Simulation summary

HfZr2InN [P4/mmm] by DFT (r2SCAN) -> electrons per atom (filled shells, In 5p) 2.4, band centre from the Fermi level (filled shells, In 5p) -2.82 eV, electrons per atom (filled shells, N 2p) 4.1, band centre from the Fermi level (filled shells, N 2p) -5.34 eV
Ti$_4$CN [#14] by DFT (r2SCAN) -> elastic constant (C11) 353 GPa, elastic constant (C12) 147 GPa, elastic constant (C13) 111 GPa, elastic constant (C22) 331 GPa, elastic constant (C23) 124 GPa, elastic constant (C33) 396 GPa
CsRb$_2$BiCl$_6$ [#14] by r2SCAN+rVV10 -> nearest neighbours (Bi–Cl) 2.71 Å, nearest neighbours (Rb–Cl) 3.22 Å, nearest neighbours (Cs–Cl) 3.31 Å
Fr$_2$CuAsS$_4$ [#2] by r2SCAN+rVV10 -> energy above hull 16 meV/atom, density 5.13 g/cm³, formation energy with spin-orbit coupling -0.793 eV/atom
Hf$_{10}$Ge$_7$ [#162] by DFT (r2SCAN) -> unscreened plasma energy of free electrons 2.70 eV, least unscreened plasma energy over polarisations 1.96 eV, lowest plasmon 18.62 eV, sunlight absorbed by an opaque piece 48 %, daylight through a 10 nm film 28 %, width of hyperbolic range 0.00 eV
La$_2$CoPN [#11] by DFT (r2SCAN) -> largest spin moment within a sphere 1.13 μB
C16H12CuN8 [C2/c] by r2SCAN+rVV10 -> volume 11 Å³ per atom
Sr$_2$RhPdAl$_4$ [#38] by DFT (r2SCAN) -> electrons per atom (filled shells, Rh 4d) 8.6, band centre from the Fermi level (filled shells, Rh 4d) -2.63 eV, electrons per atom (filled shells, Pd 4d) 9.4, band centre from the Fermi level (filled shells, Pd 4d) -3.83 eV, electrons per atom (filled shells, Al 3p) 2.4, band centre from the Fermi level (filled shells, Al 3p) -2.59 eV
Sc$_4$AsSe$_3$ [#65] by DFT (r2SCAN) -> volume 20 Å³ per atom
PS$_2$ [#5] by hybrid DFT (HSE06) -> calculated least direct gap 3.06 eV, calculated band gap with spin-orbit coupling 2.75 eV
Sr$_2$Rh$_4$PtSn$_3$ [#115] by DFT (r2SCAN) -> mean Bader basin volume (Sr) 18.4 Å³, mean Bader basin volume (Rh) 22.4 Å³, mean Bader basin volume (Pt) 23.6 Å³, mean Bader basin volume (Sn) 21.5 Å³
Cs3NdCr3O12 [C2/c] by r2SCAN shifted to the HSE06 gap -> refractive index at 589 nm (at 54° from a) 1.91, refractive index at 589 nm (along b) 1.93, refractive index at 589 nm (at 36° from c) 1.96